AuInSn [Cm], +3% biaxial strain in the (001) plane, other dimensions held / MACE-MPA-0 (machine-learned potential) / E_strain 17.08 meV per atom / mean in-plane stress σ∥ (positive = tensile) 3.264 GPa
HgPbSeTe [P6₃mc], +0.8% isotropic strain within the (0001) plane / PET-OMAD-S+D3(BJ) (machine-learned potential) / E_strain 0.701 meV per atom / mean in-plane stress σ∥ (positive = tensile) 0.435 GPa